Computed values

With r2SCAN+rVV10//rev-vdW-DF2, we obtain for the elementary step SiFCH3* + * → SiCH3* + F* on Ru(0001) (remark: the same calculation in rev-vdW-DF2 missed its lab check) an activation energy from the adsorbed reactant of 0.81 eV. Calculations on the lithium interstitial in monoclinic HfO2 (charge 0, spin 1/2, about C1 symmetry, nucleus: Hf with 7 O at 2.03 to 2.25 Å, 3.65 Å from the atom with the most spin) with r2SCAN on HSE06 geometries (remark: this charge is never the stable one) yield a net spin within the atom's Voronoi cell of 0.009 electrons. With ωB97X-D3(BJ), we obtain for the gas-phase oxygen transfer Ni(CO)3 + N2O → NiO(CO)3 + N2 (remark: a species has a lower, rearranged form) a length of the newly formed Ni–O bond in the first product of 1.70 angstrom, a Mayer bond order (MBO) of the newly formed Ni–O bond in the first product of 1.46 and a charge on Ni in the first product from Hirshfeld population analysis of 0.05 e. With B2GP-PLYP-D3(BJ)//ωB97X-D3(BJ), we obtain for the gas-phase dissociation ZnMe(OCH2CF3) → ZnMe + OCH2CF3 (remark: not checked against measurements) a ΔE_diss(0 K) of 4.03 eV. With RPBE//r2SCAN+rVV10, we obtain for the reaction SiH2* → SiH* + H* (decomposition of an adsorbed fragment; the group's H moves to a surface Ge atom that is two bonds from its site) bridging the two atoms of one dimer (Ge and Ge) on otherwise clean Si(001)-2×1, with its top layer of Ge (2.36 nm² cell) (remark: r2SCAN+rVV10 missed its lab check on barriers; the path was followed in a higher electronic state) an activation energy of 1.30 eV and a reverse activation energy of 0.63 eV. With DFT-r2SCAN, we obtain for Ge (Fd-3m) ([111] tensile test at a constant confining pressure of 4 GPa, other stresses relaxed, stress and strain measured from the hydrostatically compressed state) a relative change in volume ΔV/V0 under 15% tensile strain of 11.0 %, a relative change in volume ΔV/V0 under 17.5% tensile strain of 12.5 %, a relative change in volume ΔV/V0 under 20% tensile strain of 14.1 %, a relative change in volume ΔV/V0 under 22.5% tensile strain of 15.5 % and a relative change in volume ΔV/V0 under 25% tensile strain of 16.9 %. Calculations on substitutional Ge at a site 4.6 Å below the W(100) surface with r2SCAN+rVV10 on rescaled rev-vdW-DF2 geometries (remark: the same calculation in rev-vdW-DF2 missed its lab check on pure metals) yield a substitution energy of Ge for W relative to bulk Ge and bulk W of 1.53 eV. With DFT-PBEsol, we obtain for polar orthorhombic (Pca21) Hf0.5Zr0.5O2 with Sb on 6.25% of the cation sites and compensating vacancies on 1.56% of the O sites (zero external stress, one Hf15Zr15Sb2O63 SQS supercell, one domain, index 1 for the long axis and 3 for the polar axis, pointing along P relative to fluorite) (remark: not checked against measurements) a piezoelectric coefficient e33 of -1.27 C m⁻², a piezoelectric coefficient e31 of -1.51 C m⁻², a piezoelectric coefficient e32 of -1.48 C m⁻², a piezoelectric coefficient e15 of -0.28 C m⁻² and a piezoelectric coefficient e24 of 0.68 C m⁻². With DD-PBE0, we obtain for V_O in a-In-Ga-Zn-O (In:Ga:Zn = 1:1:2) (Δμ = 0 relative to ½O2, EF = CBM, sample 5 with 162 atoms) (remark: a learned potential made the glass; not checked against measurements) a sum of the lowest formation energy and the long-range migration barrier, charge +2 of 5.03 eV. Calculations on the jump of one host Al atom into a neighboring Al vacancy in Al2Sc (Fd-3m) (2.67 Å jump with fractional vector 0, 0.25, 0.25) with DFT-PBEsol (remark: not checked against measurements) yield a saddle-point energy relative to the initial state of 0.47 eV. With HSE06-D3(BJ)//r2SCAN+rVV10, we obtain for H2 adsorbed on a full inhibitor layer of butanethiol (bound by BuSH + OH* → C4H9S* + H2O; 3.1 per nm²) on OH-terminated amorphous Ta2O5 (4.7 OH nm⁻²) (surface cell area 1.27 nm²) (remark: r2SCAN+rVV10 missed its lab check on layers' densities and losses; one patch of a glass that a learned potential made; the slab has a lower form) an energy of molecular adsorption, with negative values meaning bound of -0.06 eV. Calculations on selenium at a substitutional silicon site at the extrinsic stacking fault on the (111) plane in Si (Fd-3m) (defect charge of 0) with r2SCAN (VASP) (remark: not checked against measurements) yield a segregation energy at the site closest to the fault plane (negative = bound) of -0.078 eV, a segregation energy at the lowest-energy site near the fault (negative = bound) of -0.109 eV and a Δγ per 1% of sites (dilute random solution estimate) of -1.2 mJ/m². With HSE06 (partly with r2SCAN force constants) + T-matrix and Boltzmann transport, we obtain for a phosphorus atom occupying a tin lattice site in cassiterite (O2Sn) (+1 charge state, 1 × 10²⁰ defects per cm³, excluding phonon scattering by free carriers) (remark: the same calculation in r2SCAN missed its lab check on dopants that give free carriers; the defect's scattering is probably a little low) a 300 K lattice thermal conductivity k⊥c of 31.7 W/(m K) and a κL ∥ c at 300 K of 45.6 W/(m K). Calculations on the C-decorated 52.2° Σ75 (3 -4 0)/(2 -11 10) asymmetric GB of CsCl-structured NiAl (most stable arrangement found, 1.63 solute atoms per nm²) with LAK + Landauer transport (remark: the same calculation in r2SCAN missed its lab check on pure metals' clean boundaries; the solute changed the boundary's structure; may not be converged) yield a solute-induced increase in specific grain boundary resistance of 0.036 fΩ m², a specific resistance of 0.814 fΩ m², an average reflection probability R for electrons incident from the (3 -4 0) grain of 45.3 %, an average reflection probability R for electrons incident from the (2 -11 10) grain of 45.9 % and a ballistic Landauer conductance per unit area of 0.5603 ×10¹⁵ S/m². Calculations on dissociative electron ionisation of isolated GeH(GeH3) (products: GeH, GeH3⁺, 2 e⁻) with B2GP-PLYP-D3(BJ)//ωB97X-D3(BJ) (remark: not checked against measurements) yield a thermochemical reaction threshold ΔE(0 K) of 10.27 eV. Calculations on the reaction Al-O + H2O → Al-OH + H-O of one molecule with one Al-O bond in vitreous Al3O3N (attack on Al bonded to 4 O and 1 N, at one 1.85 Å bond chosen for a low-energy TS, the leaving O linking 3 Al with angles of 132° and 139° to that bond) with r2SCAN on r2SCAN+rVV10 geometries (remark: not checked against measurements; a learned potential made the glass; other bonds change too; the search is unsure in glasses with a metal) yield a relative energy ΔE of the reactant complex (free gas + empty glass = 0) of 0.09 eV. With HISS, we obtain for an H atom in an interstitial position near the boundary between orthorhombic Hf0.5Zr0.5O2(100) and amorphous SiO2 (host a-SiO2, depth from interface 2: 2.7 Å, bonded neighbors: 1 O at q = +1, 1 Si and 1 Zr at q = -1) (remark: one site in one model; a metastable level in HSE06; its depth differs with its charge; the same calculation in HSE06 missed its lab check) a position of the 0/-1 level above the valence-band top of orthorhombic Hf0.5Zr0.5O2 of 3.02 eV. Calculations on the gas-phase ion-pair formation e⁻ + MgCl(OtBu) → MgCl⁻ + OtBu⁺ (rearranged) + e⁻ with B2GP-PLYP-D3(BJ)//ωB97X-D3(BJ) (remark: not checked against measurements) yield a thermochemical reaction threshold ΔE(0 K) of 8.49 eV. With ωB97M-V//ωB97X-D3(BJ), we obtain for gaseous GaCl3(C2H4) (name: trichloro(ethylene)gallium) (remark: not checked against measurements) a vertical ionisation energy (VIE) of 11.19 eV, an adiabatic EA of 2.02 eV and a vertical detachment energy of the anion of 3.37 eV. With optB86b-vdW on r2SCAN geometries, we obtain for W solute in Hf (P63/mmc) (remark: the same calculation in r2SCAN missed its lab check on differences between solutes) an equilibrium activation energy for diffusion by the vacancy mechanism, relative to its most stable site of 3.02 eV. With CCSD(T)//PBE0-D3(BJ), we obtain for the gas-phase reaction Ga(NEt2) → GaH + EtN=CHMe (remark: not checked against measurements) a 298 K reaction enthalpy of 156.6 kJ mol⁻¹. With rev-vdW-DF2, we obtain for CH2CH2OH adsorbed on the Ni (111) facet a q_ads (Bader) of -0.17 e, a ΔWF on adsorption, 0.85 nm² per adsorbate of -0.93 eV and a highest harmonic wavenumber of the adsorbate of 3588 cm^-1. With DFT-HSE06, we obtain for oxygen vacancy in TiN(001)/a-SiO2/TiN(001) stack (+1.7 O/nm²) (interface #1, 3.9 Å from the electrode's outermost atomic layer, in amorphous SiO2, CN = 2 (Si), 8.6×10¹³/cm²) (remark: one site in one model) a Bader electrons gained by the electrode from the defect of 0.02 and a shortest Si···Si distance across the vacancy site of 2.45 angstrom. Calculations on a Ga dangling bond (backed by two As and one O) near the interface of Al2O3 on cation-terminated In0.5Ga0.5As(001) (0.5 Å into the In0.5Ga0.5As from interface 2, the lower cation-terminated (001) face of In0.5Ga0.5As against Al2O3, total charge 0, reaction: Ga-H + H′2 → Ga-H′ + HH′) with r2SCAN+rVV10 + transition-state theory with a kT/h prefactor (remark: one path at one site in one model; the reactants have a lower arrangement; not checked against measurements) yield a log10 kf (kf in s⁻¹, ZPE-corrected) at 125 °C of 9.8 and a log10 kf (kf in s⁻¹, ZPE-corrected) at 400 °C of 11.3. Calculations on monoclinic (P21/c) ZrO2 with Be on 3.12% of the cation sites and compensating vacancies on 1.56% of the O sites (clamped to the polar phase's (111) plane at +2% biaxial strain, in its own lowest orientation, one quasi-random Zr31BeO63 cell) with r2SCAN+rVV10 (remark: not checked against measurements) yield a tr(ε^S)/3 (static, relative) of 21.1, a static εzz at fixed strain, z along the film normal, the long axis at about 55° and the twofold axis at about 55° to z, and z within the obtuse angle of 21.3, an average ion-clamped dielectric constant ε∞ of 4.96, a minimum principal value of the static relative permittivity tensor at fixed strain of 18.7, a second-largest principal static permittivity at constant strain of 21.9 and an ε_max^S (static, largest principal value) of 22.8. Calculations on the model's 39 Si atoms bonded to two Ge and two Si in the Si0.5Ge0.5 in a stack of SiO2 on the (001) surface of relaxed Si0.5Ge0.5 with PBEsol on HSE06 geometries (remark: atoms' shifts narrowly missed their lab check; one small model of the interface; the alloy is an ordered stand-in; the frozen core made Si's shifts 12% too large in test molecules) yield a mean initial-state Si 2p core-level shift (CLS), referenced to the average BE inside the Si0.5Ge0.5 of -0.01 eV, a minimum initial-state Si 2p core-level shift relative to the mean line inside the Si0.5Ge0.5 of -0.25 eV and a maximum initial-state chemical shift of the Si 2p binding energy from its average inside the Si0.5Ge0.5 of 0.20 eV. Calculations on an O atom (bonded to 2 In and 1 Ga; 3.27 Å from the defect) at interstitial H (charge +1; as a hydroxyl; nearest metals Ga at 2.4 Å, Ga at 2.6 Å, In at 2.7 Å, In at 2.8 Å and Ga at 2.9 Å) in InGaZnO4 quenched into the amorphous state at 270 K ps⁻¹ with DFT-r2SCAN (remark: not checked against measurements; a learned potential made the glass; without the cell's charged background, about 0.2 eV higher per unit of positive charge; with the core hole its sign may differ) yield an initial-state chemical shift of the O 1s binding energy from its mean in the defect-free film of 0.16 eV and an initial-state chemical shift of the O 1s XPS binding energy from the same atom's defect-free value of 0.19 eV. With DFT-r2SCAN, we obtain for an oxygen atom occupying an arsenic lattice site in CuAu-I ordered As2GaIn (In and Ga in alternate (001) planes (the real alloy is mostly random), charge +1, atom: In with 1 O at 2.22 Å and 3 As at 2.62 to 2.68 Å, 2.2 Å from the defect) a ground-state Bader charge of In of 0.92 e and a Bader charge difference Δq of In (defective minus pristine crystal) of 0.21 e. With rev-vdW-DF2, we obtain for Ir2P (Fm-3m) (remark: not checked against measurements) an enthalpy of formation at 298 K from solid Ir and black phosphorus (harmonic approximation) of -0.351 eV/atom. With PBEsol on HSE06 geometries, we obtain for a tungsten atom occupying a silicon lattice site in 4H-CSi (4H polytype, charge -1, spin 3/2, on the hexagonal site of Si, about C3v symmetry, nucleus: W with 4 C at 2.03 to 2.09 Å, part of the defect and with the most spin) (remark: transition-metal guests' couplings missed their lab check; a mean over unlike nuclei or directions; much of the isotropic part may be the PAW potential's error; the PAW potential made test molecules' isotropic parts too large; the orbital term is left out, and may be large; the isotropic part lacks core polarization) a ¹⁸³W isotropic hyperfine coupling constant of -33.9 MHz. Calculations on the gas-phase reaction CoBr2 + SiH4 → CoHBr + SiH3Br with transition-state theory on r2SCAN-D4//PBE0-D3(BJ) (remark: not checked against measurements; the saddle lies below the separated products; oxidative addition wasn't searched) yield a log10 of the reaction frequency per molecule (s⁻¹) in 100 Pa of co-reactant at 200 °C of -3.5, a log10 of the reaction frequency per molecule (s⁻¹) in 100 Pa of co-reactant at 300 °C of -2.2 and a log10 of the reaction frequency per molecule (s⁻¹) in 100 Pa of co-reactant at 400 °C of -1.2. Calculations on the aqueous cleavage of the Si-O bond of Si(CH3)(OCH3)(CH2OC(O)(C(CH3)(=CH2)))-OCH3 by acid hydrolysis with H3O⁺ (extra explicit waters: 3, etchant: 1 M, mechanism: associative) with PBE0-D3(BJ)/SMD//B3LYP-D4 (remark: this method missed its lab check; the change with temperature is unreliable; probably too high, as the hydronium must stay beside the bond) yield a common logarithm of the transition-state theory (TST) rate per bond per second in 1 molar etchant at 80 °C of 1.3 and a common logarithm of the transition-state theory (TST) rate per bond per second in 1 molar etchant at 160 °C of 1.4.